DFT results

According to HSE06+SOC, Cs2PuCl6 (#164) has a highest spin moment of any atom of 3.638 Bohr magnetons and a maximum absolute site-resolved orbital moment m_orb of 4.176 Bohr magnetons. In experiments on VP (P63/mmc), the formation enthalpy is -255.2 kJ/mol, or -1.322 eV/atom (298 K). At the HSE06 level, VP (#187) (remark: doubtful: it includes the strain energy of another functional's geometry) shows a heat of formation of -0.93 eV/atom. At the HISS+SOC level, Na2PbCl6 (#164) shows a conduction-band effective mass of 0.69 m_0. According to r2SCAN+D4, AlBiO4 (#152) (remark: without LO-TO splitting) has a highest-frequency Γ mode without LO–TO splitting of 856 cm^-1. According to HSE06, HfSTe (P-6m2) has a calculated band gap E_g of 0.00 eV. At the BEEF-vdW level, 2H-NbS2 (P63/mmc) (-2.4% biaxial strain in the (0001) plane) shows a cell volume per atom of 19.9 Å^3/atom. At the SCAN level, TiNi2Al (#194) shows a D(E) averaged from about 0.2 eV below to about 0.2 eV above E_F of 0.656 states/eV per atom. At the PBEsol level, BaScMg (#74) shows a D(E) averaged from about 0.2 eV below to about 0.2 eV above E_F of 1.652 states/eV per atom, a G_H of 9.18 GPa, a VRH-averaged elastic modulus E of 24.54 GPa, a Drude ħω_p (rms average over x, y and z) of 2.658 eV, a mean ρ_0 × λ over crystal directions of 16.52 10⁻¹⁶ Ω m² and a Hill-averaged Poisson ratio of 0.336. According to PET-OMat-S (machine-learned potential), Nb2VAu9 (#164) has a cell volume per atom of 18.0 Å^3/atom. At the PET-OMat-S (machine-learned potential) level, V2Co (#140) shows an elastic constant C44 of 70.96 GPa, a Hill-averaged Poisson ratio of 0.353, a longitudinal acoustic velocity (polycrystalline average) of 6.438 km/s, an aggregate shear-wave velocity V_S of 3.065 km/s and a Θ_D (elastic) of 440.2 K. At the PBEsol level, PrCu2B2 (#69) shows a D(E) averaged from about 0.4 eV below to about 0.4 eV above E_F of 1.560 states/eV per atom, a spin polarization P close to the Fermi level of 72.27 % and a highest spin moment of any atom of 1.573 Bohr magnetons. According to SOGGA, Ba2Cl5 (Ibam) has a D(E) averaged from about 0.4 eV below to about 0.4 eV above E_F of 0.203 states/eV per atom. At the LAK level, NiAl2 (#225) (remark: doubtful: it includes the strain energy of another functional's geometry) shows a heat of formation of -0.36 eV/atom. At the MACE-MPA-0 (machine-learned potential) level, TiAgSn (P63/mmc) shows an incompressibility of 89 GPa. At the MACE-MPA-0 (machine-learned potential) level, SrMnSnSb (Cmcm) (remark: doubtful: it relaxed to a cell whose proportions differ from the given one's by over 8%) shows a heat of formation of -0.39 eV/atom. According to MS2, VIrCo (P63/mmc) has a D(E) averaged from about 0.2 eV below to about 0.2 eV above E_F of 0.655 states/eV per atom. According to PBEsol, YRh2B2C (#69) has a cell volume per atom of 12.0 Å^3/atom. According to PBEsol, GaAl6P4As3 (#160) (remark: without LO-TO splitting) has a highest-frequency Γ mode without LO–TO splitting of 460 cm^-1. According to PET-OMAD-S+D3(BJ) (machine-learned potential), ZrGe2N4 (#160) has a G_H of 95.18 GPa, a VRH-averaged elastic modulus E of 247.0 GPa, an elastic constant C11 of 357.8 GPa, an elastic constant C12 of 138.9 GPa, an elastic constant C13 of 128.6 GPa and an elastic constant C33 of 326.3 GPa. At the LDA level, MgZr3 (#139) shows a lowest optical-branch frequency at the BZ center (negative for an imaginary mode) of 109.8 cm^-1. According to vdW-DF3-opt1, Zn3Sc2Os (#123) has a cell volume per atom of 16.1 Å^3/atom. According to HISS, C3GeSi6 (R3m) has a D(E) averaged from about 0.2 eV below to about 0.2 eV above E_F of 0.105 states/eV per atom. According to MEAM (force field), B2 NiMn (Pm-3m) (+1.5% uniaxial strain along [111]) has an energy relative to the unstrained structure of 1.809 meV atom⁻¹ and an applied uniaxial stress (σ > 0 for tension) of 3.267 GPa. According to HSE06, Mn3Rh (#221) (under biaxial strain of +0.75% in the (001) plane) (remark: doubtful: the cell isn't fully relaxed) has a magnetization M of 3.23 μB per atom.